DFT results

Calculations on an Al atom (bonded to O and 2 C, and to F of the surface) of intact adsorbed AlMe2(OiPr) on amorphous Al2O3 with 7.2 F per nm² (coverage 0.90 per nm²) with r2SCAN ΔSCF on r2SCAN+rVV10 geometries (remark: its lab check passed, but had no case like this; one small patch, and a learned potential made the glass; the surface is metastable, as it has a lower form; its calibration, in a metal, may not carry over; a bond of the surface opens) yield an Al 2p3/2 binding energy (referenced to the vacuum level of the adsorbate-free surface, calibrated to one measured line) of 79.86 eV.